compound; space group; system; functional; result; observed
Sr2CuSi; R3m; Ca substituting for Sr (site 2 of 2), 1 in 26; r2SCAN; "a-axis lattice constant 4.208 angstrom; unit cell dimension c 24.59 angstrom; mean dopant-site bond length (CN = 6) 3.069 angstrom; relative change in mean atomic volume -0.541 %"; -
CaIrO3-type MgGeO3; -; Mo atom occupying a Ge lattice site, 1 in every 6 substituted; HSE06; "a-axis lattice constant 2.847 angstrom; cell length b 9.368 angstrom; unit cell dimension c 6.998 angstrom; mean dopant-site bond length (CN = 6) 2.009 angstrom; relative change in mean atomic volume 2.901 %"; -
Mo15Co; No. 221; Ta atom occupying a Mo lattice site (site 4 of 4), 1 in every 30 substituted; r2SCAN; "a-axis lattice constant 6.280 angstrom; mean dopant-site bond length (CN = 8) 2.744 angstrom; relative change in mean atomic volume 0.387 %"; -
elpasolite K2NaCuF6; -; -; PBEsol; a-axis lattice constant 8.230 angstrom; a = 8.203 Å (cubic elpasolite)
Mg2C; No. 225; Nb atom occupying a Mg lattice site, 1 in every 32 substituted; r2SCAN; "a-axis lattice constant 5.430 angstrom; mean dopant-site bond length (CN = 4) 2.289 angstrom; relative change in mean atomic volume 0.422 %"; -
Mg2GeO4; No. 227; Pb atom occupying a Ge lattice site, 1 in every 8 substituted; r2SCAN; "a-axis lattice constant 8.312 angstrom; mean dopant-site bond length (CN = 4) 2.047 angstrom; relative change in mean atomic volume 2.354 %"; -
Rh2Al5; P63/mmc; -; r2SCAN; "a-axis lattice constant 7.897 angstrom; unit cell dimension c 7.839 angstrom"; a = 7.893, c = 7.854 Å (D8_11)
FeGa3; No. 136; Os atom occupying a Fe lattice site, 1 in every 8 substituted; r2SCAN; "a-axis lattice constant 6.225 angstrom; unit cell dimension c 6.540 angstrom; mean dopant-site bond length (CN = 9) 2.529 angstrom; relative change in mean atomic volume 1.979 %"; -
Ta3Nb4CN6; No. 107; O atom occupying a N lattice site (site 3 of 6), with 8.33% oxygen; r2SCAN; "a-axis lattice constant 3.085 angstrom; unit cell dimension c 31.96 angstrom; mean dopant-site bond length (CN = 6) 2.328 angstrom; relative change in mean atomic volume 0.613 %"; -
chalcopyrite CuGaTe2; -; Au atom occupying a Ga lattice site, 1 in every 8 substituted; r2SCAN; "a-axis lattice constant 6.012 angstrom; unit cell dimension c 12.10 angstrom; mean dopant-site bond length (CN = 4) 2.697 angstrom; relative change in mean atomic volume -0.044 %"; -
InVO4; No. 30; -; PBEsol; "a-axis lattice constant 4.990 angstrom; cell length b 4.638 angstrom; unit cell dimension c 5.845 angstrom"; -
VRh6Al; No. 123; Au atom occupying a Rh lattice site (site 2 of 2), 1 in every 24 substituted; r2SCAN; "a-axis lattice constant 5.369 angstrom; unit cell dimension c 3.785 angstrom; mean dopant-site bond length (CN = 12) 2.727 angstrom; relative change in mean atomic volume 0.800 %"; -